DFT results

According to r2SCAN, Cu₈AuAl₂ (C2/m) has a real part of the dielectric constant at a wavelength of 633 nm of -13 and an imaginary part of the dielectric constant at a wavelength of 633 nm of 6.3.
At the r2SCAN level, Ti₄SiC₂Sb (P6̄m2) shows a real part of the dielectric constant at a wavelength of 633 nm of 2.9 and an imaginary part of the dielectric constant at a wavelength of 633 nm of 17.
According to r2SCAN, Mg5Rh6Al (Immm) has a real part of the dielectric constant at a wavelength of 633 nm of -4.8 and an imaginary part of the dielectric constant at a wavelength of 633 nm of 13.
At the r2SCAN level, ordered Na₂Ba₀.₂₅Sr₀.₇₅ (P3m1) shows a real part of the dielectric constant at a wavelength of 633 nm of -8.3 and an imaginary part of the dielectric constant at a wavelength of 633 nm of 2.6.
At the r2SCAN level, Ti₂CoAg (P4/mmm) shows a real part of the dielectric constant at a wavelength of 633 nm of -0.10 and an imaginary part of the dielectric constant at a wavelength of 633 nm of 17.
At the r2SCAN level, Mg5ZnGa6 (Immm) shows a real part of the dielectric constant at a wavelength of 633 nm of -23 and an imaginary part of the dielectric constant at a wavelength of 633 nm of 24.
At the r2SCAN level, LaPd₄B (P6/mmm) shows a real part of the dielectric constant at a wavelength of 633 nm of 1.1 and an imaginary part of the dielectric constant at a wavelength of 633 nm of 23.
At the r2SCAN level, Nb₃Ru (Cmcm) shows a real part of the dielectric constant at a wavelength of 633 nm of -11 and an imaginary part of the dielectric constant at a wavelength of 633 nm of 38.